First-principles data

formula & case & method & remark & result \\
\hline
amorphous phase of InGaZnO4 (3 K/ps quench) & O atom (neighbours Ga at 1.82 Å (which has 4 O), Zn at 1.91 Å (4 O), Ga at 1.92 Å (4 O); 2.49 Å from the defect) at interstitial H (charge -1; as H on metal; nearest metals Zn at 1.7 Å, Ga at 1.8 Å, Ga at 3.0 Å, Zn at 3.3 Å and Ga at 3.3 Å) & HSE06 on r2SCAN geometries & such values missed their lab check; a learned potential made the glass; usually not the lowest form at this charge; includes a lasting rearrangement of the glass & ¹⁷O quadrupole coupling constant (C_Q) 5.98 MHz; EFG asymmetry parameter η 0.61 \\
a-Ga-Zn-O (cation ratio Ga:Zn = 1:2) & O atom (bonded to 2 Ga and 2 Zn; 3.59 Å from the defect) at interstitial H (charge +1; as a hydroxyl; nearest metals Ga at 2.4 Å, Zn at 2.5 Å, Zn at 2.5 Å, Zn at 2.6 Å and Zn at 2.8 Å) & HSE06 on r2SCAN geometries & such values missed their lab check; a learned potential made the glass; includes a lasting rearrangement of the glass & ¹⁷O quadrupole coupling constant (C_Q) -3.31 MHz \\
amorphous mixed oxide of indium, gallium and zinc in the atomic proportions 2:1:1 & O atom (bonded to 1 In, 1 Ga and 2 Zn; 3.67 Å from the defect) at an O vacancy holding one H (charge -1; as H on metal; the missing O was bonded to 1 Ga and 2 Zn; nearest metals Zn at 1.6 Å, Ga at 1.6 Å, Zn at 2.2 Å, Zn at 2.6 Å and In at 3.3 Å) & HSE06 on r2SCAN geometries & such values missed their lab check; a learned potential made the glass; the structure isn't a minimum in HSE06; it may ionize in a larger cell; metals trap two of the electrons, and in HSE06 such forms are almost never as stable as charge +1 & ¹⁷O quadrupole coupling constant (C_Q) -3.68 MHz \\
amorphous In-Zn oxide (In:Zn = 1:2) & O atom (bonded to 2 In and 2 Zn; 2.71 Å from the defect) at interstitial H (charge -1; as a hydroxyl; nearest metals In at 2.6 Å, Zn at 2.7 Å, In at 2.8 Å, Zn at 2.8 Å and Zn at 2.9 Å) & HSE06 on r2SCAN geometries & such values missed their lab check; a learned potential made the glass; metals trap two of the electrons, and in HSE06 such forms are almost never as stable as charge +1; includes a lasting rearrangement of the glass & ¹⁷O quadrupole coupling constant (C_Q) 1.67 MHz \\
amorphous In-Ga-Zn oxide (In:Ga:Zn = 2:1:2) & O atom (bonded to 3 In at 2.01 to 2.15 Å), defect-free, quenched sample 4 & LAK on r2SCAN geometries & such values missed their lab check; a learned potential made the glass & ¹⁷O quadrupole coupling constant (C_Q) 4.22 MHz \\
amorphous In-Zn oxide (In:Zn = 1:3) & O atom (bonded to 1 In and 4 Zn; 3.29 Å from the defect) at an O vacancy holding one H (charge +1; as H on metal; the missing O was bonded to 1 In and 3 Zn; nearest metals Zn at 1.9 Å, In at 2.1 Å, Zn at 2.3 Å, Zn at 2.8 Å and Zn at 3.2 Å) & r²SCAN & such values missed their lab check; a learned potential made the glass & ¹⁷O quadrupole coupling constant (C_Q) 1.92 MHz; EFG asymmetry parameter η 0.24 \\
amorphous mixed oxide of indium, gallium and zinc in the atomic proportions 2:3:1 & O atom (bonded to 2 In and 2 Ga; 3.30 Å from the defect) at interstitial H (charge -1; as a hydroxyl; nearest metals Ga at 2.5 Å, In at 2.5 Å, Ga at 2.6 Å, Ga at 3.0 Å and Ga at 3.0 Å) & r²SCAN & such values missed their lab check; a learned potential made the glass; it may ionize in a larger cell; metals trap two of the electrons, and in HSE06 such forms are almost never as stable as charge +1 & ¹⁷O quadrupole coupling constant (C_Q) 3.77 MHz; EFG asymmetry parameter η 0.75 \\
a-Ga2O3 & O atom (bonded to 3 Ga; 2.64 Å from the defect) at an O vacancy holding one H (charge +1; as H on metal; the missing O was bonded to 3 Ga; nearest metals Ga at 1.8 Å, Ga at 2.0 Å, Ga at 2.9 Å, Ga at 3.0 Å and Ga at 3.4 Å) & r²SCAN & such values missed their lab check; a learned potential made the glass & ¹⁷O quadrupole coupling constant (C_Q) 4.92 MHz; EFG asymmetry parameter η 0.40 \\
a-In2O3 & O atom (bonded to 3 In; 2.79 Å from the defect) at interstitial H (charge -1; as a hydroxyl; nearest metals In at 2.6 Å, In at 2.7 Å, In at 2.7 Å, In at 3.2 Å and In at 3.2 Å) & LAK on r2SCAN geometries & such values missed their lab check; a learned potential made the glass; it may ionize in a larger cell; metals trap two of the electrons, and in HSE06 such forms are almost never as stable as charge +1; includes a lasting rearrangement of the glass & ¹⁷O quadrupole coupling constant (C_Q) 3.93 MHz \\
amorphous mixed oxide of indium, gallium and zinc in the atomic proportions 1:3:2 & O atom (bonded to 1 In, 1 Ga and 1 Zn; 3.20 Å from the defect) at interstitial H (charge -1; as a hydroxyl; nearest metals Ga at 2.4 Å, Ga at 2.4 Å, In at 2.6 Å, In at 2.6 Å and Ga at 3.0 Å) & LAK on r2SCAN geometries & such values missed their lab check; a learned potential made the glass; it may ionize in a larger cell; metals trap two of the electrons, and in HSE06 such forms are almost never as stable as charge +1 & ¹⁷O quadrupole coupling constant (C_Q) 4.66 MHz \\
amorphous In-Ga oxide (In:Ga = 1:5) & O atom (bonded to 1 In and 2 Ga; 2.64 Å from the defect) at an O vacancy holding one H (charge -1; as H on metal; the missing O was bonded to 3 Ga; nearest metals Ga at 1.6 Å, In at 1.8 Å, Ga at 2.1 Å, Ga at 3.1 Å and Ga at 3.4 Å) & r²SCAN & such values missed their lab check; a learned potential made the glass; metals trap two of the electrons, and in HSE06 such forms are almost never as stable as charge +1; the sign means little, as η is near 1 & ¹⁷O quadrupole coupling constant (C_Q) -5.37 MHz; EFG asymmetry parameter η 0.94 \\
a-In-Ga-O (cation ratio In:Ga = 2:1) & O atom (bonded to 2 In and 1 Ga; 2.22 Å from the defect) at interstitial H (charge -1; as a hydroxyl; nearest metals In at 2.4 Å, In at 2.5 Å, In at 2.6 Å, Ga at 2.8 Å and In at 3.1 Å) & HSE06 on r2SCAN geometries & such values missed their lab check; a learned potential made the glass; the structure isn't a minimum in HSE06; it may ionize in a larger cell; metals trap two of the electrons, and in HSE06 such forms are almost never as stable as charge +1 & ¹⁷O quadrupole coupling constant (C_Q) 5.01 MHz \\
amorphous mixed oxide of indium, gallium and zinc in the atomic proportions 2:2:1 & O atom (bonded to 3 Ga at 1.85 to 1.99 Å) (the lower in coupling of 2 such), quenched sample no. 7, free of defects & r²SCAN & such values missed their lab check; a learned potential made the glass & ¹⁷O quadrupole coupling constant (C_Q) 4.27 MHz; EFG asymmetry parameter η 0.36 \\
amorphous mixed oxide of indium, gallium and zinc in the atomic proportions 3:1:2 & O atom (bonded to 2 In and 1 Zn at 1.96 to 2.34 Å), quenched sample no. 3, free of defects & r2SCAN with semicore states & such values missed their lab check; a learned potential made the glass; the sign means little, as η is near 1 & ¹⁷O quadrupole coupling constant (C_Q) -4.73 MHz \\
a-In-Ga-O (cation ratio In:Ga = 1:2) & O atom (bonded to 2 In and 2 Ga; 2.41 Å from the defect) at an O vacancy holding one H (charge -1; as H on metal; the missing O was bonded to 2 In and 1 Ga; nearest metals Ga at 1.5 Å, In at 2.0 Å, In at 2.4 Å, Ga at 3.0 Å and Ga at 3.4 Å) & HSE06 on r2SCAN geometries & such values missed their lab check; a learned potential made the glass; metals trap two of the electrons, and in HSE06 such forms are almost never as stable as charge +1 & ¹⁷O quadrupole coupling constant (C_Q) 2.79 MHz \\
amorphous In-Ga-Zn oxide (In:Ga:Zn = 5:1:3) & O atom (bonded to 2 In and 1 Ga; 3.61 Å from the defect) at an O vacancy holding one H (charge -1; as H on metal; the missing O was bonded to 1 Ga and 2 Zn; nearest metals Zn at 2.0 Å, Zn at 2.0 Å, Ga at 2.1 Å, In at 2.6 Å and Ga at 3.3 Å) & r²SCAN & such values missed their lab check; a learned potential made the glass; metals trap two of the electrons, and in HSE06 such forms are almost never as stable as charge +1 & ¹⁷O quadrupole coupling constant (C_Q) 4.03 MHz; EFG asymmetry parameter η 0.79 \\
amorphous mixed oxide of indium, gallium and zinc in the atomic proportions 2:1:3 & O atom (bonded to 2 In, 1 Ga and 2 Zn; to 1 In, 1 Ga and 2 Zn without the defect; 3.50 Å from the defect) at an O vacancy holding one H (charge -1; as H on metal; the missing O was bonded to 1 In, 1 Ga and 2 Zn; nearest metals In at 1.9 Å, Ga at 1.9 Å, Zn at 2.4 Å, Zn at 2.4 Å and Zn at 3.4 Å) & LAK on r2SCAN geometries & such values missed their lab check; a learned potential made the glass; it may ionize in a larger cell; metals trap two of the electrons, and in HSE06 such forms are almost never as stable as charge +1 & ¹⁷O quadrupole coupling constant (C_Q) -3.20 MHz \\
amorphous mixed oxide of indium, gallium and zinc in the atomic proportions 5:1:6 & O atom (neighbours Zn at 1.90 Å (which has 3 O), Zn at 1.90 Å (4 O), In at 2.06 Å (6 O); 3.2 Å from the defect) at an O vacancy holding one H (charge -1; as H on metal; the missing O was bonded to 1 In, 1 Ga and 1 Zn; nearest metals In at 1.7 Å, In at 2.0 Å, In at 2.3 Å, Zn at 2.3 Å and Zn at 3.7 Å) & HSE06 on r2SCAN geometries & such values missed their lab check; a learned potential made the glass; the structure isn't a minimum in HSE06; metals trap two of the electrons, and in HSE06 such forms are almost never as stable as charge +1 & ¹⁷O quadrupole coupling constant (C_Q) 4.58 MHz; EFG asymmetry parameter η 0.55 \\
amorphous mixed oxide of indium, gallium and zinc in the atomic proportions 1:2:1 & O atom (bonded to 1 In and 2 Ga; 2.92 Å from the defect) at an O vacancy (charge +2; the missing O was bonded to 1 In and 2 Ga; nearest metals Ga at 2.1 Å, In at 2.4 Å, Ga at 2.5 Å, Ga at 3.2 Å and Ga at 3.4 Å) & HSE06 on r2SCAN geometries & such values missed their lab check; a learned potential made the glass & ¹⁷O quadrupole coupling constant (C_Q) 5.33 MHz \\
amorphous mixed oxide of indium, gallium and zinc in the atomic proportions 4:2:3 & O atom (bonded to 3 In; 2.88 Å from the defect) at an O vacancy holding one H (charge +1; as H on metal; the missing O was bonded to 3 In; nearest metals In at 2.0 Å, In at 2.2 Å, In at 2.2 Å, Ga at 3.0 Å and Zn at 3.1 Å) & r²SCAN & such values missed their lab check; a learned potential made the glass & ¹⁷O quadrupole coupling constant (C_Q) 5.49 MHz; EFG asymmetry parameter η 0.29 \\
amorphous In-Ga-Zn oxide (In:Ga:Zn = 1:4:1) & O atom (bonded to 1 In, 1 Ga and 1 Zn; 3.76 Å from the defect) at interstitial H (charge -1; as a hydroxyl; nearest metals Ga at 2.4 Å, Zn at 2.5 Å, Zn at 2.5 Å, Ga at 2.8 Å and In at 3.0 Å) & r²SCAN & such values missed their lab check; a learned potential made the glass; it may ionize in a larger cell; metals trap two of the electrons, and in HSE06 such forms are almost never as stable as charge +1 & ¹⁷O quadrupole coupling constant (C_Q) 5.25 MHz; EFG asymmetry parameter η 0.29 \\
a-In-Zn-O (cation ratio In:Zn = 1:1) & O atom (neighbours Zn at 1.85 Å (which has 3 O), In at 2.09 Å (5 O), Zn at 2.10 Å (4 O), Zn at 2.22 Å (4 O); 2.76 Å from the defect) at an O vacancy (charge 0; the missing O was bonded to 2 In and 3 Zn; nearest metals Zn at 1.7 Å, In at 2.0 Å, Zn at 2.2 Å, Zn at 2.6 Å and In at 2.6 Å) & HSE06 on r2SCAN geometries & such values missed their lab check; a learned potential made the glass & ¹⁷O quadrupole coupling constant (C_Q) -1.26 MHz; EFG asymmetry parameter η 0.53 \\
amorphous mixed oxide of indium, gallium and zinc in the atomic proportions 3:2:1 & O atom (bonded to 2 In, 1 Ga and 1 Zn at 1.90 to 2.20 Å), quenched sample no. 2, free of defects & r2SCAN with semicore states & such values missed their lab check; a learned potential made the glass & ¹⁷O quadrupole coupling constant (C_Q) 1.51 MHz \\
amorphous mixed oxide of indium, gallium and zinc in the atomic proportions 10:1:1 & O atom (bonded to 2 In and 1 Ga at 1.85 to 2.15 Å), quenched sample no. 4, free of defects & r²SCAN & such values missed their lab check; a learned potential made the glass & ¹⁷O quadrupole coupling constant (C_Q) 4.61 MHz; EFG asymmetry parameter η 0.70 \\
a-In-Ga-O (cation ratio In:Ga = 3:1) & O atom (bonded to 3 In at 2.07 to 2.13 Å), quenched sample no. 2, free of defects & r²SCAN & such values missed their lab check; a learned potential made the glass & ¹⁷O quadrupole coupling constant (C_Q) 5.97 MHz; EFG asymmetry parameter η 0.40 \\
a-In-Zn-O (cation ratio In:Zn = 1:5) & O atom (bonded to 4 Zn; 2.54 Å from the defect) at interstitial H (charge -1; as H on metal; nearest metals Zn at 1.6 Å, Zn at 1.9 Å, Zn at 2.4 Å, Zn at 2.4 Å and Zn at 2.9 Å) & HSE06 on r2SCAN geometries & such values missed their lab check; a learned potential made the glass; usually not the lowest form at this charge & ¹⁷O quadrupole coupling constant (C_Q) 2.79 MHz \\
amorphous In-Ga oxide (In:Ga = 1:1) & O atom (bonded to 2 In and 2 Ga; 3.84 Å from the defect) at interstitial H (charge -1; as a hydroxyl; nearest metals Ga at 2.4 Å, Ga at 2.5 Å, Ga at 2.5 Å, Ga at 2.8 Å and In at 2.9 Å) & HSE06 on r2SCAN geometries & such values missed their lab check; a learned potential made the glass; it may ionize in a larger cell; metals trap two of the electrons, and in HSE06 such forms are almost never as stable as charge +1; includes a lasting rearrangement of the glass; the sign means little, as η is near 1 & ¹⁷O quadrupole coupling constant (C_Q) 3.14 MHz \\
amorphous mixed oxide of indium, gallium and zinc in the atomic proportions 4:1:1 & O atom (bonded to 3 In; 2.93 Å from the defect) at interstitial H (charge +1; as a hydroxyl; nearest metals Zn at 2.5 Å, In at 2.6 Å, Ga at 2.6 Å, In at 2.7 Å and In at 3.0 Å) & r²SCAN & such values missed their lab check; a learned potential made the glass & ¹⁷O quadrupole coupling constant (C_Q) 4.84 MHz; EFG asymmetry parameter η 0.67 \\
amorphous mixed oxide of indium, gallium and zinc in the atomic proportions 3:1:1 & O atom (bonded to 3 In; 3.13 Å from the defect) at an O vacancy holding one H (charge +1; as H on metal; the missing O was bonded to 3 In and 1 Ga; nearest metals Ga at 1.7 Å, In at 2.3 Å, In at 2.6 Å, In at 2.7 Å and In at 3.3 Å) & LAK on r2SCAN geometries & such values missed their lab check; a learned potential made the glass & ¹⁷O quadrupole coupling constant (C_Q) 4.24 MHz \\
a-In-Zn-O (cation ratio In:Zn = 2:1) & O atom (bonded to 4 In; 3.72 Å from the defect) at interstitial H (charge -1; as H on metal; nearest metals In at 1.8 Å, In at 1.9 Å, Zn at 2.9 Å, In at 3.0 Å and Zn at 3.4 Å) & r²SCAN & such values missed their lab check; a learned potential made the glass; usually not the lowest form at this charge & ¹⁷O quadrupole coupling constant (C_Q) -2.54 MHz; EFG asymmetry parameter η 0.46 \\